First-principles data

| crystal | symmetry | method | remark | result |
|---|---|---|---|---|
| triclinic FeNi₃Pt | #2 | r2SCAN | - | elastic shear modulus 83.9 GPa; Young's modulus (Y) 223 GPa; ν 0.33; ρ 11.9 g/cm3; K 213 GPa; A_U 0.88 |
| monoclinic Yb₂ScTaO₆ | #14 | r2SCAN | - | mean atomic volume 12.2 Å³ per atom |
| orthorhombic ScV₅Ru₆ | #65 | r2SCAN | - | product of resistivity and electron mean free path along the least favourable axis 16.8 ×10⁻¹⁶ Ω m²; degree of spin polarization of the current -24 % |
| monoclinic TiRh₂P₁₂ | #15 | r2SCAN | - | magnetic polarization J 0.020 T; spin polarization at the Fermi level -49 % |
| NbMn4P2 | P42/mnm | r2SCAN | - | product of resistivity and electron mean free path along the least favourable axis 27.9 ×10⁻¹⁶ Ω m² |
| hexagonal Sc₃ZnO | #176 | r2SCAN | - | number of 3d electrons per scandium atom in filled states 1.9; normalized first moment of the occupied Sc 3d projected density of states about E_F -1.73 eV; number of 3d electrons per zinc atom in filled states 9.9; normalized first moment of the occupied Zn 3d projected density of states about E_F -6.90 eV; number of 2p electrons per oxygen atom in filled states 5.0; normalized first moment of the occupied O 2p projected density of states about E_F -6.55 eV |
| Sc3Pd2CuAl3 | P-62m | r2SCAN | - | CIELAB lightness L* 81; color coordinate a* 1; CIELAB b* 5; chroma (C*_ab) 5 |
| monoclinic Li₂PbSnSeS₃ | #8 | HSE06 | - | calculated energy gap 2.73 eV |
| tetragonal ScCo₂NiC | #123 | r2SCAN | metallic, and in good metals electrons carry most of the heat | bulk modulus divided by modulus of rigidity 2.10; longitudinal speed of sound 6.73 km s⁻¹; transverse wave speed c_T 3.63 km s⁻¹; mean sound speed 4.06 km s⁻¹; Debye temperature T_D 536 K; κ_L,min 1.5 W m⁻¹ K⁻¹ |
| cubic Mg₆AlO₈ | #225 | HSE06 | - | calculated energy gap 0.00 eV |
| YPdGa | P-62m | r2SCAN | - | average QTAIM charge of Y 1.69 e; average QTAIM charge of Pd -1.42 e; average QTAIM charge of Ga -0.27 e |
| tetragonal ScHf₄NbSi₄ | #83 | r2SCAN | - | elastic stiffness C16 -4.4 GPa |
| monoclinic Ag₃InCl₆ | #14 | r2SCAN | - | calculated energy gap 1.96 eV |
| monoclinic Fr₂VSe₂S | #12 | r²SCAN+rVV10 | - | electron effective mass 5.90 m₀ |
| triclinic Ag₉BS₆ | #1 | r2SCAN | - | number of 4d electrons per silver atom in filled states 9.8; VBM-referenced center of mass of the occupied Ag 4d partial DOS -3.66 eV; number of 2p electrons per boron atom in filled states 2.3; number of 3p electrons per sulfur atom in filled states 4.8; VBM-referenced center of mass of the occupied S 3p partial DOS -3.22 eV |
| orthorhombic Zr₃Rh₂Cu | #65 | r2SCAN | - | CIELAB lightness L* 76; color coordinate a* 7; CIELAB b* 19; chroma (C*_ab) 20 |
| monoclinic Y₂Te₃ (yttrium(III) telluride) | #11 | r²SCAN+rVV10 shifted to the HSE06 gap | - | refractive index at 589 nm in a direction 33° from the a axis 3.36; refractive index at 45° from [001] at a wavelength of 589 nm 3.51; refractive index along the b axis at 589 nm 3.76 |
| TlAlSe2 | C2/c | r²SCAN+rVV10 | - | mean atomic volume 27.7 Å³ per atom |
| orthorhombic TiRuIrPt | #47 | r2SCAN | - | real permittivity ε′ at 633 nm 15; optical dielectric constant (imaginary part, 633 nm) 45 |
| tetragonal W₂Mn₅SiB₂ | #127 | r2SCAN | - | electronic density of states N(E_F) with SO coupling 0.51 per eV per atom; cohesive energy E_c including the spin-orbit interaction 5.01 eV atom⁻¹ |
| trigonal K₃CrW₂O₉ | #164 | r²SCAN+U | - | calculated smallest valence-to-conduction band separation at the same k-point 2.41 eV; calculated electronic band gap E_g with SOC included 2.13 eV |
| TlYIn2Br6 | R3 | HSE06 | - | calculated energy gap 3.57 eV |
| Cs2AgI3 | Pnma | r²SCAN+rVV10 | - | calculated smallest valence-to-conduction band separation at the same k-point 3.17 eV; calculated electronic band gap E_g with SOC included 2.95 eV |
| monoclinic Ti₃Ni₂Ir₂ | #12 | r2SCAN | - | product of resistivity and electron mean free path along the least favourable axis 17.8 ×10⁻¹⁶ Ω m² |
| hexagonal La₃CuGaSe₇ | #173 | r²SCAN+rVV10 | - | average QTAIM charge of La 1.85 e; average QTAIM charge of Cu 0.34 e; average QTAIM charge of Ga 1.06 e; average QTAIM charge of Se -0.99 e |
| trigonal Co₂Pd | #164 | r2SCAN | - | spectral reflectance R(λ) at 450 nm 67 %; spectral reflectance R(λ) at 550 nm 70 %; spectral reflectance R(λ) at 633 nm 74 %; spectral reflectance R(λ) at 650 nm 74 % |
| orthorhombic Zr₂TiRh₂In₃ | #38 | r2SCAN | - | product of resistivity and electron mean free path along the least favourable axis 42.7 ×10⁻¹⁶ Ω m² |
| BiScF6 | R-3 | r2SCAN | - | average Bader volume per Bi atom 17.9 Å^3; average Bader volume per Sc atom 8.2 Å^3; average Bader volume per F atom 17.6 Å^3 |
| K2CaCeO4 | P2/m | HSE06 | - | calculated energy gap 4.12 eV |
| tetragonal YCoGeH | #129 | r2SCAN | - | calculated energy gap 0.00 eV |
| tetragonal RhPt₃ | #139 | r2SCAN | - | CIELAB lightness L* 90; color coordinate a* 0.00; CIELAB b* 2; chroma (C*_ab) 2 |
| monoclinic Na₃CeY₂Se₆ | #12 | r²SCAN+rVV10 | - | magnetic moment per atom 0.08 Bohr magnetons per atom |